Within r2SCAN with semicore states, an O atom (bonded to 2 In and 1 Ga at 1.86 to 2.07 Å) in amorphous In-Ga oxide (In:Ga = 2:1) (defect-free, quenched sample 3) (remark: such values missed their lab check; a learned potential made the glass) is found to have a ¹⁷O QCC (C_Q) of 5.23 MHz.
Within HSE06 on r2SCAN geometries, an O atom (bonded to 2 In, 1 Ga and 1 Zn; 2.81 Å from the defect) at an O vacancy holding one H (charge -1; as H on metal; the missing O was bonded to 1 In and 2 Ga; nearest metals Ga at 1.7 Å, Ga at 1.8 Å, In at 2.4 Å, Zn at 2.8 Å and Zn at 3.2 Å) in amorphous InGaZnO4 (remark: such values missed their lab check; a learned potential made the glass; metals trap two of the electrons, and in HSE06 such forms are almost never as stable as charge +1) is found to have a ¹⁷O QCC (C_Q) of 5.01 MHz.
Within LAK on r2SCAN geometries, an O atom (bonded to 1 Ga and 2 Zn; 2.68 Å from the defect) at interstitial H (charge -1; as a hydroxyl; nearest metals Zn at 2.4 Å, Zn at 2.5 Å, Ga at 2.6 Å, Zn at 2.7 Å and Ga at 3.2 Å) in a-Ga-Zn-O (cation ratio Ga:Zn = 1:2) (remark: such values missed their lab check; a learned potential made the glass; the structure isn't a minimum in HSE06; metals trap two of the electrons, and in HSE06 such forms are almost never as stable as charge +1; includes a lasting rearrangement of the glass) is found to have a ¹⁷O QCC (C_Q) of 5.28 MHz.
Within LAK on r2SCAN geometries, an O atom (bonded to 3 Ga; 2.74 Å from the defect) at an O vacancy with one H 2.9 Å away (charge -1; as H on metal; the missing O was bonded to 3 Ga; the metals nearest to the vacant site are Ga at 1.3 Å, Ga at 1.6 Å, Ga at 2.6 Å, Ga at 3.5 Å and Ga at 3.5 Å) in amorphous Ga2O3 (remark: such values missed their lab check; a learned potential made the glass; metals trap two of the electrons) is found to have a ¹⁷O QCC (C_Q) of 6.13 MHz.
Within HSE06 on r2SCAN geometries, an O atom (bonded to 1 In and 3 Zn; 3.10 Å from the defect) at an O vacancy (charge 0; the missing O was bonded to 3 Zn; nearest metals Zn at 1.5 Å, Zn at 1.7 Å, Zn at 1.7 Å, Zn at 2.9 Å and Zn at 3.2 Å) in amorphous In-Zn oxide (In:Zn = 1:2) (remark: such values missed their lab check; a learned potential made the glass; the sign means little, as η is near 1) is found to have a ¹⁷O QCC (C_Q) of 2.21 MHz.
An O atom (bonded to 3 Ga at 1.80 to 1.95 Å) in amorphous In-Ga-Zn oxide (In:Ga:Zn = 2:3:1) (defect-free, quenched sample 5) was studied in r2SCAN with semicore states (remark: such values missed their lab check; a learned potential made the glass), where its ¹⁷O QCC (C_Q) equals 4.99 MHz.
An O atom (bonded to 1 In, 1 Ga and 1 Zn; 3.00 Å from the defect) at an O vacancy (charge +2; the missing O was bonded to 2 In and 1 Ga; nearest metals In at 2.3 Å, In at 2.3 Å, Ga at 3.2 Å, Ga at 3.3 Å and Ga at 3.3 Å) in amorphous In-Ga-Zn-O (In:Ga:Zn = 1:1:2) was studied in HSE06 on r2SCAN geometries (remark: such values missed their lab check; a learned potential made the glass; includes a lasting rearrangement of the glass), where its ¹⁷O QCC (C_Q) equals 5.38 MHz.
An O atom (bonded to 1 Ga and 3 Zn; 2.99 Å from the defect) at interstitial H (charge -1; as a hydroxyl; nearest metals Zn at 2.3 Å, Zn at 2.5 Å, Ga at 2.6 Å, Ga at 2.6 Å and Zn at 2.7 Å) in amorphous In-Ga-Zn-O (In:Ga:Zn = 1:3:6) was studied in r2SCAN (remark: such values missed their lab check; a learned potential made the glass; it may ionize in a larger cell; metals trap two of the electrons, and in HSE06 such forms are almost never as stable as charge +1), where its ¹⁷O QCC (C_Q) equals 2.62 MHz and its asymmetry parameter η of the electric field gradient tensor equals 0.80.